DFT results

compound & symmetry & system & theory & remark & result \\
\hline
P21/c Hf$_{0.5}$Zr$_{0.5}$O$_2$ with 18.8% of the cations replaced by Cr, charge-balanced by O vacancies at 4.69% site concentration & - & stress-free, Hf$_{13}$Zr$_{13}$Cr$_6$O$_{61}$ SQS supercell, one configuration & PBEsol & not checked against measurements & minimum pseudocubic lattice parameter 5.091 Å; second-longest pseudocubic lattice parameter 5.099 Å; longest pseudocubic lattice constant 5.258 Å \\
hydroxylated α-cristobalite SiO$_2$(101) (single silanols, 4.9 OH/nm²) & - & band of the O-H stretch of OH bonded to Si (the higher in wavenumber of 2 such; one mode per cell) at the reacting site after the step Y-O-H* + HfCl4 → Y-O-HfCl3* + HCl (earlier: YCp3 binds at O-H and loses Cp as CpH, then H2O replaces the grafted group's Cp with OH, releasing CpH (twice)), 1.6 nm² per periodic cell & rev-vdW-DF2 & one OH had gained or lost an atom beforehand, which the equation doesn't show; the product may have lower forms & ⟨d⟩ of the stretching bonds 0.970 Å \\
MgO & - & Ti-on-Mg substitution, defect charge +1, spin magnetic moment 1 μ$_B$ & r2SCAN & - & interatomic separation r(Ti-O) for the 2 O atoms closest to Ti 2.02 Å; Ti–O bond-stretching stiffness for each of the 2 O atoms closest to Ti 4.4 eV/Å²; Ti–O distance (3rd to 6th nearest O atoms) 2.09 Å; spring constant for stretching between titanium and the 3rd to 6th closest oxygen atoms 4.5 eV/Å² \\
YAG (Al$_5$Y$_3$O$_{12}$) & Ia-3d & Nb-on-Al substitution, Wyckoff 16a site, 6-fold coordinated by O, mean neighbour distance 1.92 Å & DD-RSH-CAM & - & emission bandwidth at 300 K for hole capture by a center of charge +1 0.80 eV \\
interstitial Co in amorphous TiSi$_2$O$_6$ & - & net charge 0, mean of per-cell minimum-energy sites & HSE06 on r²SCAN geometries & not checked against measurements; a learned potential made the glass; charge or spin leaves the guest in some cells; this method may prefer other sites & solution energy referenced to the isolated Co atom -1.72 eV \\
gas-phase dissociative ionization e⁻ + Mg(OH)(Me-amd) → Mg(Me-amd) + OH⁺ + 2 e⁻ & - & Me-amd: N,N'-dimethylacetamidinato & r²SCAN-D4//ωB97X-D3(BJ) & not checked against measurements & thermochemical threshold at 0 K 17.71 eV \\
InAs (F-43m) with F on 3.12% of the As sites (5.6×10²⁰ cm⁻³) & - & periodic array of neutral dopants, at the undoped r2SCAN+rVV10 lattice, site symmetry mm2, no spin-orbit coupling & LAK on r²SCAN geometries & not checked against measurements & conduction band edge shift ΔE$_c$ on doping (lowest split level) -1.368 eV; fraction of conduction-band-edge spectral weight in the lowest of the split levels 11 %; ΔE$_C$ on doping, 2nd-lowest sublevel of the split edge 0.246 eV; CB-edge spectral weight in the 2nd-lowest split level 76 % \\
am-In$_2$O$_3$ & - & In atom (with a share of the trapped electrons; neighbours O at 2.05, 2.13 and 2.23 Å; nearest metal In at 3.00 Å; 4.37 Å from the defect) at interstitial H (charge -1; as a hydroxyl; nearest metals In at 2.3 Å, In at 2.6 Å, In at 2.7 Å, In at 2.9 Å and In at 3.0 Å) & r2SCAN & not checked against measurements; a learned potential made the glass; metals trap two of the electrons, and in HSE06 such forms are almost never as stable as charge +1; includes a lasting rearrangement of the glass; without the cell's charged background, about 0.2 eV higher per unit of positive charge; with the core hole its sign may differ & In 1s XPS binding energy shift (initial-state approximation) referenced to the mean of all In sites in the defect-free film 0.78 eV; defect-induced initial-state shift in the In 1s binding energy of the same atom 0.29 eV \\
cassiterite (SnO$_2$) & - & As-on-O substitution, defect charge +3, off-center As resembling an interstitial next to a vacancy, scattering by free carriers excluded, 1e20 defects per cm³ & PBEsol (partly with r²SCAN force constants) + T-matrix and Boltzmann transport & the same calculation in r2SCAN missed its lab check on dopants that give free carriers; the defect's scattering is probably a little low & mean inverse phonon lifetime at 1.5 THz from defect-induced force-constant changes alone 71 ns⁻¹; mean inverse phonon lifetime at 2 THz from defect-induced force-constant changes alone 110 ns⁻¹; mean inverse phonon lifetime at 3 THz from defect-induced force-constant changes alone 180 ns⁻¹; mean inverse phonon lifetime at 4 THz from defect-induced force-constant changes alone 180 ns⁻¹; mean inverse phonon lifetime at 6 THz from defect-induced force-constant changes alone 170 ns⁻¹; mean inverse phonon lifetime at 8 THz from defect-induced force-constant changes alone 200 ns⁻¹ \\
diamond cubic Si & Fd-3m & Au on Si's site next to interstitial Li, in its lowest form at each charge & HSE06 & the spin is unsure & formation energy change ΔE$_{form}$ of the defect in charge state 0 for a -1.5% hydrostatic change in cell volume 82 meV; formation energy change ΔE$_{form}$ of the defect in charge state 0 for a +1.5% hydrostatic change in cell volume -81 meV; change in defect formation energy at -2% biaxial strain in the (001) plane, most favorable orientation, charge state 0 19 meV; change in defect formation energy at +2% biaxial strain in the (001) plane, most favorable orientation, charge state 0 -209 meV; change in defect formation energy at -1% strain under uniaxial stress along [110] for charge state 0, most favorable orientation 0 meV; change in defect formation energy at +1% strain under uniaxial stress along [110] for charge state 0, most favorable orientation -88 meV \\
a bilayer of GaSe-type GaInS2 (S-Ga-In-S from the bottom) on ZrS2 in AbC CbbC stacking & - & sites lettered from the bottom, anions in capitals, strained to a common lattice & HSE06-D3(BJ) on r²SCAN+rVV10 geometries & not checked against measurements; sensitive to the layer spacing, which this method didn't relax & energy relative to AbC AccA stacking 103.21 meV per unit cell \\
tetragonal Nb$_4$N$_3$ & I4/mmm & dissolved Bi, Δμ$_i$ ≤ 0 and vacancy E$_f$ ≥ 0 as the only bounds on the rich limits, no limits from other compounds & PBEsol on r²SCAN geometries & the same calculation in r2SCAN missed its lab check; this route is in doubt & Q (V_Nb mechanism, equilibrium, Nb-rich, from the most stable site) 5.12 eV; activation energy for Nb-vacancy-mediated diffusion at equilibrium under N-rich conditions, referenced to the most stable site 3.08 eV \\
an α-In2Se3-type monolayer of In2SSe2 (S-In-Se-In-Se from the bottom) & - & the polar form is the one with its fourfold metal below, in a form that is polar, but stacked as AbBaC, on the polar form's lattice & LDA & not checked against measurements & energy difference ΔE with respect to the polar phase 6.49 meV per 5-atom cell \\
Si$_{0.5}$Ge$_{0.5}$(100)-(2×1):H surface (one H per dimer atom) & - & reaction Si-H* + SiH2(NEt2)2 → Si-SiH2(NEt2)* + HNEt2 (ligand exchange on a hydrogen-ended surface), in-plane supercell area 1.22 nm² & rev-vdW-DF2//r²SCAN+rVV10 & not checked against measurements; a higher saddle may lie on the way; a lower path may exist; one random arrangement of the alloy; the saddle covers only part of the step & activation barrier relative to the adsorbed state 0.93 eV; relative energy of the transition state (zero = separated reactants) 0.32 eV; overall reaction barrier, maximum energy rise from any state to a subsequent state, including product desorption 0.93 eV \\
amorphous ternary oxide containing indium and gallium in a mole ratio of 1 to 5 & - & O atom (bonded to 4 Ga; 3.71 Å from the defect) at an O vacancy holding two H (charge 0; as two H on metals; the missing O was bonded to 3 Ga; nearest metals Ga at 2.0 Å, Ga at 2.1 Å, Ga at 2.5 Å, Ga at 3.4 Å and In at 3.5 Å) & LAK on r²SCAN geometries & such values missed their lab check; a learned potential made the glass & ¹⁷O quadrupole coupling constant (C_Q) 2.95 MHz \\
4H-SiC & P6$_3$mc & Cl-on-C substitution next to a N-on-C substitution, 4H polytype, charge -1, spin 1/2, on the hexagonal site of C and the hexagonal site of C, about C1 symmetry, nucleus: C with 4 Si at 1.83 to 1.89 Å, 1.83 Å from the atom with the most spin & DD-PBE0 on HSE06 geometries & - & spin-up minus spin-down electron count in the atom's Voronoi cell 0.032 electrons \\
amorphous ternary oxide containing gallium and zinc in a mole ratio of 2 to 1 & - & H atom (of a hydroxyl; nearest O at 0.973 and 1.98 Å; its O has Zn at 1.93 Å (which has 4 O), Ga at 1.94 Å (6 O)) at interstitial H (charge -1; as a hydroxyl; nearest metals Zn at 2.3 Å, Ga at 2.4 Å, Zn at 2.9 Å, Ga at 2.9 Å and Ga at 3.1 Å) & HSE06 on r²SCAN geometries & such values missed their lab check, which had only other elements; a learned potential made the glass; metals trap two of the electrons; includes a lasting rearrangement of the glass & ²H quadrupole coupling constant C_Q 0.272 MHz; quadrupolar asymmetry 0.08 \\
luzonite Ga3AlAs4 & P-43m & C on Ga's site, an ordered alloy, with the pure elements as reservoirs & r²SCAN with HSE06 band edges & not checked against measurements & formation energy with the Fermi level at midgap 4.98 eV; equilibrium charge state for a mid-gap Fermi level 1 e \\
amorphous ternary oxide containing indium and gallium in a mole ratio of 3 to 1 & - & In atom (neighbours O at 2.07, 2.15, 2.19, 2.29 and 2.32 Å; H at 1.86 Å; nearest metal In at 3.13 Å; 1.86 Å from the defect) at an O vacancy with one H 3.2 Å away (charge -1; as H on metal; the missing O was bonded to 4 In; the metals nearest to the vacant site are In at 1.8 Å, In at 1.8 Å, In at 2.4 Å, In at 3.8 Å and In at 3.8 Å) & LAK on r²SCAN geometries & such values missed their lab check, which had only other elements; a learned potential made the glass; metals trap two of the electrons, and in HSE06 such forms are almost never as stable as charge +1 & ¹¹⁵In nuclear quadrupole coupling constant (C_Q) -210 MHz; quadrupolar asymmetry 0.48 \\
the aqueous cleavage of the W-O bond of WO2(OH)-OWO2OH (a cluster model of WO3) by acid hydrolysis with H3O⁺ & - & no further explicit waters, etchant at 1 mol/L, hydrolysis & LC-ωPBE-D3(BJ)/SMD//B3LYP-D4 & this method missed its lab check; the change with temperature is unreliable; rough, as its top isn't a saddle; the metal has fewer neighbors than in many solids, so may react far more easily than its film; the metal may hold too few waters; with so few waters the barrier may be far off; ωB97M-V's barriers on metals are below measured ones; forms with a further bridge, which can be much lower, were left out & common logarithm of the transition-state theory (TST) rate per bond per second in 1 molar etchant at 80 °C 7.6; common logarithm of the transition-state theory (TST) rate per bond per second in 1 molar etchant at 160 °C 8.0 \\
cubic SrF$_2$ & Fm-3m & fluorite structure, uniaxial tension along [110], all other stress components relaxed & r2SCAN & past the first instability in r2SCAN & Sr-F bond length (most elongated bond of this type) under a tensile strain of 15% 2.720 Å; Sr-F bond length (most elongated bond of this type) under a tensile strain of 17.5% 2.764 Å; Sr-F bond length (most elongated bond of this type) under a tensile strain of 20% 2.809 Å; Sr-F bond length (most elongated bond of this type) under a tensile strain of 22.5% 2.855 Å; Sr-F bond length (most elongated bond of this type) under a tensile strain of 25% 2.902 Å; Sr-F bond length (most elongated bond of this type) under a tensile strain of 27.5% 2.950 Å \\
HfZrO4 & Cmmm & interstitial Pd & HSE06 & - & shortest Pd–O separation, defect charge +4 1.95 Å; shortest Pd–O separation, defect charge +3 1.94 Å; shortest Pd–O separation, defect charge +2 1.96 Å; shortest Pd–O separation, defect charge +1 2.05 Å; shortest Pd–O separation, defect charge 0 2.20 Å; shortest Pd–O separation, defect charge -2 2.22 Å \\
reaction Hf(MeCp)2* → Hf(cyclo[C(CH2)CHCHCHCH])(MeCp)* + H* on Si-terminated HfSi(210) (axes b < c < a) & - & - & harmonic transition-state theory on r²SCAN+rVV10//rev-vdW-DF2 & the same calculation in rev-vdW-DF2 missed its lab check on barriers; an adsorbate's ring lies on the surface, and has nearly left its metal; the barrier may be too low, as DFT didn't follow the whole path & log10 of the site-normalized backward rate constant in s⁻¹ at unit coverages, 300 °C 2.7 \\
a shorted capacitor of wurtzite Zn0.67Mg0.33O (0001) between C-ended TiC(111) electrodes & - & 8 cation planes thick, ordered alloy with zigzag chains of the rarer cation, rock-salt TiC strained to fit the film, single domain, at the interface that the polarization points toward & r²SCAN+rVV10 & not checked against measurements; the electrode is strained by up to 6.1%; an electrode reconstructed; an interface reacted; the film reconstructed here & areal number density of film Zn to electrode C contacts 11.0 per nm²; shortest Zn(film)–C(electrode) distance 2.06 Å; average Zn(film)–C(electrode) bond length 2.11 Å; areal number density of film O to electrode Ti contacts 22.0 per nm²; shortest O(film)–Ti(electrode) distance 2.10 Å; average O(film)–Ti(electrode) bond length 2.14 Å \\